Simulation summary

compound	space group	case	theory	remark	result	experiment
LaInH6	R-3m	-	vdW-DF3-opt1	without LO-TO splitting	highest phonon wavenumber at q = 0 (without LO–TO splitting) 1424 cm^-1	-
SrEuGa8	C2/m	-	DFT (r2SCAN)	-	electronic DOS in a window of about ±0.2 eV centered on the Fermi energy 0.281 states/eV per atom; spin polarisation of the electronic states near the Fermi level 37.02 %; maximum local spin moment 6.516 Bohr magnetons	-
Au$_7$Ge	Fm-3m	-	PET-OMat-S (machine-learned potential)	-	longitudinal acoustic velocity (polycrystalline average) 2.565 km/s; polycrystalline transverse sound velocity 0.315 km/s; Debye characteristic temperature from elastic data 40.89 K	-
Sc4SiGe3	P-1	P-1 order with 25% unlike pairs	PET-OMAD-S (machine-learned potential)	-	energy relative to the ordered Cm structure -1.534 meV atom⁻¹	-
O$_2$Sc$_3$Sn	P6$_3$/mmc	under +2.25% shear between [0001] and [1-100]	DFT (LDA)	-	electronic DOS in a window of about ±0.4 eV centered on the Fermi energy 0.488 states/eV per atom	-
GeO$_8$Zr$_3$	I-42m	uniaxial strain ε = -1.6% along [001]	DFT (r2SCAN)	-	ΔE vs. the undeformed cell 2.890 meV atom⁻¹; uniaxial stress (tension positive) -5.017 GPa	-
Fe$_2$Ir$_2$Si$_2$TiZr	P-4m2	-	DFT-PBEsol	-	E$_f$ -0.68 eV/atom	-
neodymium nickel silicide (NdNi4Si)	Cmmm	-	DFT-PBEsol	-	E$_f$ -0.57 eV/atom	-
C$_6$H$_4$BClF$_3$NO$_2$	C2/c	-	rVV10	doubtful	reciprocal of the direction-averaged inverse hole effective mass 6.565 m_e	-
FeInNa$_2$O$_4$	P2/m	-	DFT-PBEsol	-	net magnetic moment μ 0.00 μB/atom	-
BrCClY$_2$	Cm	chemically ordered, Cm	HSE06+D3	-	volume 23.1 Å3/atom	-
Y2CoCu	P4/mmm	-	DFT-PBEsol	not the ground state	elastic modulus C$_{12}$ 55.14 GPa; elastic modulus C$_{13}$ 57.14 GPa; elastic modulus C$_{33}$ 133.6 GPa; elastic modulus C$_{44}$ 33.46 GPa; maximum local spin moment 0.704 Bohr magnetons; Hill-averaged Poisson ratio 0.310	-
S$_7$Sb$_2$	P-1	-	DFT (LDA)	doubtful: it includes the strain energy of another functional's geometry	E$_f$ -0.13 eV/atom	-
6H-Ba$_4$O$_9$Ta$_2$	P6$_3$/m	uniaxial strain ε = -2.4% along [1-100]	DFT-PBEsol	-	softest optical mode frequency at q = 0 (negative if unstable) 36.74 cm^-1; ε$_∞$ (isotropic average) 3.951; direction-averaged n(0) 1.988	-
Al$_4$CuLa$_2$Pt	Amm2	-	SevenNet-l3i5 (machine-learned potential)	-	bulk modulus 75 GPa	-
BaSrMg5Au5	Pmmm	-	PET-OMat-S (machine-learned potential)	-	modulus of rigidity (Hill average) 21.95 GPa; Young's modulus (Voigt–Reuss–Hill average) 57.94 GPa; Hill-averaged Poisson ratio 0.320; longitudinal acoustic velocity (polycrystalline average) 3.268 km/s; polycrystalline transverse sound velocity 1.683 km/s; Debye characteristic temperature from elastic data 195.1 K	-
Al3AsS3	Cm	-	MACE-MPA-0 (machine-learned potential)	-	softest optical mode frequency at q = 0 (negative if unstable) 78.00 cm^-1	-
C$_4$H$_{11}$NO$_2$Se	Pmn2$_1$	same cell size and shape as C$_4$H$_{11}$NO$_2$S	TASK	-	electron effective mass 1.20 m_e	-
H8Zn3P2O12	P21/c	-	r2SCAN+rVV10	doubtful	reciprocal of the direction-averaged inverse hole effective mass 5.343 m_e	-
B5N3As2	Cm	-	DFT-PBEsol	-	electronic DOS in a window of about ±0.2 eV centered on the Fermi energy 0.038 states/eV per atom	-
Br$_6$CaLaNa	P3	same cell size and shape as NaPbLaBr$_6$	DFT-PBEsol	-	computed VBM–CBM gap 3.28 eV	-
cubic perovskite BiFeO$_3$	-	-	DFT (r2SCAN)	not the ground state	net magnetic moment μ 0.00 μB/atom	BiFeO3 (perovskite): saturation moment per atom = 0.01 μB (in a saturating field, 5 K, weak ferromagnetism of canted antiferromagnet, epitaxial film, SQUID magnetometry)
Al$_2$CoNi	P4/mmm	-	SevenNet-0 (machine-learned potential)	-	softest optical mode frequency at q = 0 (negative if unstable) 145.9 cm^-1	-
Al$_3$Ca$_3$O$_{14}$Sn$_2$V	P321	-	PBEsol+DMFT	-	computed VBM–CBM gap 2.23 eV	-
PtS$_6$Se$_2$Zr$_3$	P3m1	-	hybrid DFT (HSE06)	doubtful: it includes the strain energy of another functional's geometry	E$_f$ -1.38 eV/atom	-
hcp Fe	-	uniaxial strain ε = +3% along [1-100]	hybrid DFT (HSE06)	-	computed VBM–CBM gap 0.00 eV	unstrained Fe (Im-3m): band gap = 0 eV (a metal, no gap)
BCuHgSe$_4$Zn	I-4	-	PET-OMAD-S (machine-learned potential)	-	volume 20.5 Å3/atom	-
Sb$_2$Se$_2$Te	R3m	-	HSE06+D3	-	computed VBM–CBM gap 0.65 eV	-
C$_2$H$_7$N$_3$S$_2$	P-1	-	rVV10	-	electron effective mass 1.78 m_e	-
CoLiSiZr	F-43m	same cell size and shape as LiZrIrSi	r2SCAN-L	doubtful	electron effective mass 2.86 m_e	-
HfTi2Cu4Si4	Imm2	-1% biaxial strain in the (010) plane	CHGNet 0.3.0 (machine-learned potential)	-	volume 13.9 Å3/atom	-
Sr3Al3Si2NbO14	P321	-	hybrid DFT (HSE06)	doubtful	electron effective mass 2.51 m_e	-